Simulation summary

Within r2SCAN+rVV10, C7H12NO5P [P-1] is found to have a ⟨q_Bader⟩(C) of 0.17 e, a ⟨q_Bader⟩(H) of 0.28 e, a ⟨q_Bader⟩(P) of 3.87 e, a ⟨q_Bader⟩(O) of -1.44 e and a ⟨q_Bader⟩(N) of -1.20 e.